Simulation summary

Compound & Space group & Case & Method & Remark & Mean electron mass [electron masses] \\
\hline
triclinic Li$_2$W$_2$O$_7$ & P$\bar{1}$ & -2% (001) biaxial strain & optB88-vdW & - & 3.44 \\
tetragonal Sr$_2$HfSnO$_6$ & I4/m & - & DFT-PBEsol & - & 0.37 \\
Mo2SeTe3 & P-6m2 & - & DFT-r2SCAN & - & 0.67 \\
monoclinic SnGe$_2$O$_6$ & C2 & - & TPSS & - & 0.42 \\
rhombohedral GeBi$_2$As$_2$I$_2$ & R$\bar{3}$m & - & r2SCAN+rVV10 & doubtful: the gap is so narrow that the bands may be inverted & 0.09 \\
trigonal ZrSn$_2$S$_6$ & P$\bar{3}$m1 & - & DFT (LDA) & - & 0.58 \\
Ag2SO4 & Fddd & on the lattice of Na2SO4 & DFT-PBEsol & - & 0.43 \\
Al4TeSeS2 & P3m1 & - & optB88-vdW & - & 0.58 \\
rhombohedral Ba$_2$BiTaO$_6$ & - & - & DFT-r2SCAN & - & 0.49 \\
trigonal Bi$_5$SbSe$_4$Te$_5$ & P3m1 & - & PBE+D3(BJ) & - & 0.15 \\
monoclinic ScSbSeTe$_2$ & P2$_1$/m & - & DFT (LDA) & - & 0.58 \\
orthorhombic SnPbSSe & Pmc2$_1$ & - & DFT (LDA) & - & 0.19 \\
tetragonal HfSn$_5$N$_8$ & I$\bar{4}$ & - & LAK & - & 0.17 \\
matlockite-type BaFCl & P4/nmm & at 2 GPa & rSCAN & - & 0.53 \\
monoclinic Ga$_3$AlP$_3$As & Cm & +2% (001) biaxial strain & PBE+D3 & - & 0.10 \\
monoclinic ZrSnGe$_4$Si$_2$O$_{16}$ & Cm & - & LAK & - & 0.36 \\
SrCaZr2O6 & Pmm2 & - & PW91 & - & 0.64 \\
monoclinic MgCdZn$_2$Te$_4$ & Pm & -0.75% (001) biaxial strain & PBE+D3 & - & 0.10 \\
trigonal LaLuSc$_2$O$_6$ & P$\bar{3}$m1 & +1% (0001) biaxial strain & DFT-PBE & - & 0.99 \\
tetragonal YNbO$_4$ & P$\bar{4}$m2 & - & SCAN & doubtful & 0.70 \\
orthorhombic CsCNS & Pnma & - & DFT-PBEsol & - & 0.89 \\
hexagonal K$_6$ZnS$_4$ & P6$_3$mc & +1.5% axial strain along [11$\bar{2}$0] at fixed cross-section & DFT-r2SCAN & - & 0.41 \\
NbReS$_4$ & - & sheet, in-plane strain: +4.8%, biaxial & DFT-PBE & - & 1.52 \\
trigonal AlBN$_2$ & P3m1 & +2% biaxial strain in (0001), no Poisson relaxation & DFT (LDA) & doubtful & 0.50 \\